r²SCAN run on HgBaF4 in C2/m, No. 12 finished: density = 6.63 g/cm³, cohesive energy = 3.86 eV atom⁻¹
r²SCAN run on Zn4Cu3S6 in P3m1, No. 156 finished: density = 4.56 g/cm³, E_hull (compound itself excluded from the hull) = 21 meV per atom, cohesive energy = 3.40 eV atom⁻¹, Fermi-level density of states = 0.28 per eV per atom
r²SCAN run on Dy5Pd2Bi in I4/mcm finished: density = 9.93 g/cm³, E_hull (compound itself excluded from the hull) = 5 meV per atom, Fermi-level density of states = 0.69 per eV per atom
r2SCAN+rVV10 run on GaLiI2 in I41/amd, No. 141 finished: density = 4.42 g/cm³, E_hull (compound itself excluded from the hull) = 96 meV per atom, cohesive energy = 2.67 eV atom⁻¹
r²SCAN run on NiCsAs in Pnma, No. 62 finished: density = 4.84 g/cm³, E_hull (compound itself excluded from the hull) = 6 meV per atom, cohesive energy = 3.18 eV atom⁻¹, Fermi-level density of states = 0.47 per eV per atom
r²SCAN run on Al2Cu7Ca3 in R-3m, No. 166 finished: density = 5.19 g/cm³, E_hull (compound itself excluded from the hull) = 37 meV per atom, cohesive energy = 3.58 eV atom⁻¹, Fermi-level density of states = 0.38 per eV per atom
r²SCAN run on pyrite-type NiAs2 in Pa-3, No. 205 finished: density = 7.29 g/cm³, E_hull (compound itself excluded from the hull) = 18 meV per atom, cohesive energy = 3.73 eV atom⁻¹, Fermi-level density of states = 0.22 per eV per atom [experimental value: density 7.24 g/cm³ (pyrite, 298 K)]
r²SCAN run on Be3ZrTe5 in P3m1 finished: density = 5.51 g/cm³, E_hull (compound itself excluded from the hull) = 64 meV per atom, cohesive energy = 3.76 eV atom⁻¹, Fermi-level density of states = 0.22 per eV per atom
r2SCAN+rVV10 run on VPbO3Br in Pca21, No. 29 finished: density = 6.52 g/cm³, E_hull (compound itself excluded from the hull) = 24 meV per atom, cohesive energy = 5.01 eV atom⁻¹
vdW-DF3-opt2 run on La2SbCl2 in P-3m1, No. 164 finished: density = 5.25 g/cm³, E_hull (compound itself excluded from the hull) = 47 meV per atom, Fermi-level density of states = 0.61 per eV per atom
r²SCAN run on NaScTiO4 in Pnma finished: density = 3.84 g/cm³, E_hull (compound itself excluded from the hull) = 25 meV per atom, cohesive energy = 6.25 eV atom⁻¹
r²SCAN run on LiMgTa4O12 in I41md finished: density = 7.60 g/cm³, E_hull (compound itself excluded from the hull) = 83 meV per atom, cohesive energy = 6.76 eV atom⁻¹, Fermi-level density of states = 0.26 per eV per atom
r²SCAN run on CuAl2-type Ta2Ni in I4/mcm finished: density = 15.06 g/cm³, E_hull (compound itself excluded from the hull) = -60 meV per atom, cohesive energy = 7.11 eV atom⁻¹, Fermi-level density of states = 0.85 per eV per atom
r²SCAN run on zabuyelite (Li2CO3) finished: density = 2.12 g/cm³, E_hull (compound itself excluded from the hull) = -230 meV per atom, cohesive energy = 5.24 eV atom⁻¹ [experimental value: density 2.11 g/cm³ (monoclinic, 298 K)]
r²SCAN run on ZnCuS2 in P-4m2, No. 115 finished: density = 4.36 g/cm³, E_hull (compound itself excluded from the hull) = 32 meV per atom, cohesive energy = 3.42 eV atom⁻¹, Fermi-level density of states = 0.59 per eV per atom
r²SCAN run on sulvanite-type TaCu3Se4 finished: density = 6.27 g/cm³, E_hull (compound itself excluded from the hull) = -90 meV per atom, cohesive energy = 4.32 eV atom⁻¹
r²SCAN run on Hg3Te2 in P-3m1, No. 164 finished: density = 8.51 g/cm³, E_hull (compound itself excluded from the hull) = 84 meV per atom, cohesive energy = 1.26 eV atom⁻¹, Fermi-level density of states = 0.33 per eV per atom
r²SCAN run on monoclinic GaAlO3 in C2/m finished: density = 4.88 g/cm³, E_hull (compound itself excluded from the hull) = 5 meV per atom, cohesive energy = 5.66 eV atom⁻¹
r2SCAN+rVV10 run on In2Ba3N2 in Cmcm, No. 63 finished: density = 5.47 g/cm³, E_hull (compound itself excluded from the hull) = 61 meV per atom, cohesive energy = 3.70 eV atom⁻¹, Fermi-level density of states = 0.61 per eV per atom
r2SCAN+rVV10 run on Hf(HPO3)2 in P-3m1 finished: density = 4.19 g/cm³, E_hull (compound itself excluded from the hull) = -20 meV per atom, cohesive energy = 5.59 eV atom⁻¹
r²SCAN run on Ca(H2PO2)2 in C2/c finished: density = 2.01 g/cm³, E_hull (compound itself excluded from the hull) = 43 meV per atom, cohesive energy = 4.30 eV atom⁻¹ [experimental value: density 2.02 g/cm³ (monoclinic)]
r²SCAN run on Pt3Ba in R-3m, No. 166 finished: density = 12.18 g/cm³, E_hull (compound itself excluded from the hull) = 0 meV per atom, cohesive energy = 5.48 eV atom⁻¹, Fermi-level density of states = 0.53 per eV per atom
r2SCAN+rVV10 run on V2TaSbO10 in P21/c, No. 14 finished: density = 4.95 g/cm³, E_hull (compound itself excluded from the hull) = -7 meV per atom, cohesive energy = 5.97 eV atom⁻¹
r²SCAN run on GaFrF4 in P-62m, No. 189 finished: density = 5.75 g/cm³, E_hull (compound itself excluded from the hull) = -24 meV per atom
r2SCAN+rVV10 run on Bi2O3 in I4/mmm finished: density = 8.96 g/cm³, E_hull (compound itself excluded from the hull) = 285 meV per atom, cohesive energy = 3.79 eV atom⁻¹ [experimental value: Bi2O3 (P21/c): cohesive energy 1735.6 kJ/mol (298.15 K, enthalpy of atomisation at 298 K); Bi2O3 (α (bismite), P21/c): density 9.371 g/cm³ (X-ray)]
r²SCAN run on Rh4P3Te5 in Pm, No. 6 finished: density = 7.73 g/cm³, cohesive energy = 4.08 eV atom⁻¹, Fermi-level density of states = 0.337 per eV per atom
r²SCAN run on CrB-type ScSi finished: density = 3.35 g/cm³, E_hull (compound itself excluded from the hull) = -78 meV per atom, cohesive energy = 5.22 eV atom⁻¹, Fermi-level density of states = 0.49 per eV per atom [experimental value: density 3.363 g/cm³ (X-ray)]
PBE run on BeCr2B2 in P4/mbm, No. 127 finished: density = 5.38 g/cm³, E_hull (compound itself excluded from the hull) = 7 meV per atom, cohesive energy = 5.32 eV atom⁻¹, Fermi-level density of states = 0.60 per eV per atom
r²SCAN run on Rh5K2B4 in Fmmm, No. 69 finished: density = 6.67 g/cm³, E_hull (compound itself excluded from the hull) = 80 meV per atom, cohesive energy = 5.12 eV atom⁻¹, Fermi-level density of states = 0.36 per eV per atom
r2SCAN+rVV10 run on Cu3CsS2 in P-3m1, No. 164 finished: density = 4.10 g/cm³, E_hull (compound itself excluded from the hull) = 14 meV per atom, cohesive energy = 3.80 eV atom⁻¹
r²SCAN run on Fe15Ge13 in R-3m, No. 166 finished: density = 7.38 g/cm³, E_hull (compound itself excluded from the hull) = 44 meV per atom, cohesive energy = 4.31 eV atom⁻¹, Fermi-level density of states = 0.54 per eV per atom
r²SCAN run on ordered AgTe0.5S1.5 in Cc, No. 9 finished: density = 5.14 g/cm³, E_hull (compound itself excluded from the hull) = -15 meV per atom, cohesive energy = 2.89 eV atom⁻¹